DFT results

When the B-O pair (interstitial B and interstitial O) in Ru (P63/mmc) (96-site supercell, 4.14 Å apart, sharing no host neighbours, B beside 6 Ru, O beside 4 Ru) is calculated with PBEsol on rescaled r2SCAN geometries (remark: not checked against measurements; may not be converged with the cell's size), the binding energy (positive for attraction) is 0.048 eV.